DFT results

[HSE06] zinc-blende silicon carbide, P_Si–Va_C, most stable geometry for each charge state (remark: not checked against measurements): Ω_rel for q = +1 with EF at the valence-band maximum = -2.4 Å³, trace of the relaxation volume tensor for q = +1, EF at the CBM = -2.8 Å³, rate of change of the formation energy with equibiaxial tensile strain in (001), charge +1, Fermi level at the top of the valence band = 46 meV/%, lowest slope of formation energy vs. tensile strain among defect orientations, uniaxial stress along [110], charge +1, Fermi level at the valence band maximum = -61 meV/%, max. dE_f/dε over orientations (uniaxial stress ∥ [110], tensile ε > 0, q = +1, EF = E_VBM) = 109 meV/%
[r2SCAN+rVV10//rev-vdW-DF2] the reaction cyclo[C(C)CHCHCHCH]* + O* → cyclo[C(C)CCHCHCH]* + OH* on Rh(111) (remark: not checked against measurements; the slab's lower magnetic state isn't used): reaction energy at infinite separation of the adsorbed species = 0.90 eV
[transition-state theory on HSE06-D3(BJ)//r2SCAN+rVV10] amorphous HfO2 with 6.7 OH/nm², reaction MoO2Cl2 → MoO2Cl* + Cl* at a full inhibitor layer of butylphosphonic acid (bound by BuPO3H2 + OH* → PC4H10O3* + H2O; 3.3 per nm²), less one molecule per cell,, 1.19 nm² surface unit cell, gas-phase pressure of 10 Pa (remark: not checked against measurements; one patch of a glass that a learned potential made; the product can fall back, so it assumes a further step that takes 1 s; with estimated vibrations): common logarithm of the net per-site reaction rate in s⁻¹ at 250 °C, competition from other reactions ignored = -1.6, common logarithm of the net per-site reaction rate in s⁻¹ at 400 °C, competition from other reactions ignored = -4.3, common logarithm of the net per-site reaction rate in s⁻¹ at 550 °C, competition from other reactions ignored = -6.0
[r2SCAN + T-matrix and Boltzmann transport] wurtzite aluminum nitride, substitutional vanadium on the aluminum site, 1E20 defects/cc, defect charge +2, free-carrier scattering off (remark: this method missed its lab check on dopants that give free carriers; the defect's scattering is probably a little low): phonon thermal conductivity normal to the c-axis at 300 K = 221 W/m-K, lattice thermal conductivity along the c axis at 300 K = 199 W/m-K
[RPBE] sulfur atom replacing iridium at the Σ3 [1-10](112) symmetric tilt grain boundary in IrAl of CsCl type, areal solute density 1/0.88 nm⁻² (remark: not checked against measurements): ΔW_sep per solute atom (Rice-Wang), solute at the most stable site of either fracture surface, negative for embrittlement = -3.24 eV
[r2SCAN + transition-state theory with r2SCAN vibrations] Al monovacancy on the mixed Al–Sc termination of L1_2-ordered Al3Sc(100), ideal bulk truncation, energetically most favorable termination (remark: this method missed its lab check on pure metals' adatoms; uses lower magnetic states in which it wasn't relaxed): log10 of the defect diffusion coefficient in cm²/s at 300 °C = -22.6, log10 of the mass-transfer surface diffusivity δs·Ds in cm^3/s at 100 °C, stoichiometric composition = -58.1, log10 of the mass-transfer surface diffusivity δs·Ds in cm^3/s at 300 °C, stoichiometric composition = -40.1, log10 of the mass-transfer surface diffusivity δs·Ds in cm^3/s at 400 °C, stoichiometric composition = -35.1
[transition-state theory on r2SCAN+rVV10 with PBEsol's prefactor] single Pt adatom at a B-type step on Pt(111) (remark: this method missed its lab check on barriers; the slab's magnetism may be an artefact): hop frequency per pathway along the bottom of the step at 25 °C = 0.33 s⁻¹, hop frequency per pathway along the bottom of the step at 100 °C = 120 s⁻¹, hop frequency per pathway along the bottom of the step at 250 °C = 98000 s⁻¹, hop frequency per pathway along the bottom of the step at 400 °C = 4.1e+06 s⁻¹
[LAK on r2SCAN geometries] amorphous mixed oxide of indium, gallium and zinc in the atomic proportions 2:1:2, Zn atom (bonded to 5 O; 3.02 Å from the defect) at interstitial H (charge -1; as a hydroxyl; nearest metals Zn at 2.4 Å, Ga at 2.5 Å, Ga at 2.6 Å, In at 2.8 Å and Ga at 2.8 Å) (remark: such values missed their lab check; a learned potential made the glass; the structure isn't a minimum in HSE06; it may ionize in a larger cell; metals trap two of the electrons, and in HSE06 such forms are almost never as stable as charge +1; includes a lasting rearrangement of the glass): electric quadrupole interaction constant C_Q(⁶⁷Zn) = -18.0 MHz